Simulation summary

| compound | space group | system | functional | remark | result |
|---|---|---|---|---|---|
| Al₄CuRu | P4/mmm, tetragonal | ε_biax = +1.5% in the (001) plane | MACE-MPA-0 (machine-learned potential) | - | ΔE vs. the undeformed cell 2.362 meV per atom; ⟨σ_∥⟩ (tension positive) 1.545 GPa |
| Al₃Cu₃Co₂ | Pmmm, orthorhombic | - | DFT (PBEsol) | without LO-TO splitting | maximum zone-center phonon frequency (no LO-TO splitting) 339 cm^-1 |
| LiNaGeTeO₆ | R3, rhombohedral | ε_biax = -2% in the (0001) plane | DFT (PBEsol) | - | electron effective mass 0.50 m_e |
| CdMg₃N₂O | P4/mmm, tetragonal | - | hybrid DFT (HSE06) | - | minimum optical phonon frequency ω_min at the Γ point (imaginary modes negative) 109.9 cm^-1 |
| ZnNiCr₂ | P4/mmm, tetragonal | - | PBEsol+DMFT | - | largest local d moment surviving at long times in the paramagnet 0.544 Bohr magnetons; largest unscreened (instantaneous) d-shell local moment 2.129 Bohr magnetons; quasiparticle mass enhancement 1.583 |
| Ni₃GeTe₂ | P6₃/mmc, hexagonal | - | rev-vdW-DF2 | - | atomic volume 18 Å^3/atom |
| CrPt12Zn3 | P4/mmm | - | r2SCAN+rVV10 | - | atomic volume 15 Å^3/atom |
| IrGd₅LaSe₂ | Amm2, orthorhombic | - | hybrid DFT (HSE06) | - | net spin moment 4.3 Bohr magnetons per atom |